Computed values

* Lu2MoO6 [I-42m]: DFT (PBEsol) static dielectric constant κ 12.0
* BaHBrCl [Pm]: DFT (PBEsol) static dielectric constant κ 8.8
* Al4GaP4As [Cm]: DFT (PBEsol) static dielectric constant κ 11.2
* Rh2K2SeS3 [Cm]: DFT (PBEsol) (remark: doubtful) static dielectric constant κ 12.3